Calculated properties

GGA-PBEsol predicts that neutral interstitial hydrogen in HfNbZr2O8 (space group Fmm2) (24-atom supercell) has a largest host-atom relaxation distance of 0.688 Å.

r²SCAN predicts that a zirconium-for-hafnium substitution (site 1 of 2) in Hf3Si3P8 (space group Imm2) (1 out of 6) has a D(E) averaged from about 0.4 eV below to about 0.4 eV above EF of 0.291 states/eV per atom.